formula; space group; method; result
La6Co2Pd; P-31m; r2SCAN+rVV10; "La 5d orbital occupancy per atom 2.2; normalized first moment of the occupied La 5d projected density of states about E_F -1.57 eV; La 4f orbital occupancy per atom 0.2; normalized first moment of the occupied La 4f projected density of states about E_F -1.55 eV; Co 3d orbital occupancy per atom 8.0; normalized first moment of the occupied Co 3d projected density of states about E_F -1.79 eV"
IrSb2; P21/c; r²SCAN; "Ir 5d orbital occupancy per atom 8.1; centroid of the occupied Ir 5d PDOS (E_VBM = 0) -3.03 eV; Sb 5s orbital occupancy per atom 1.7; centroid of the occupied Sb 5s PDOS (E_VBM = 0) -9.55 eV; Sb 5p orbital occupancy per atom 3.2; centroid of the occupied Sb 5p PDOS (E_VBM = 0) -3.44 eV"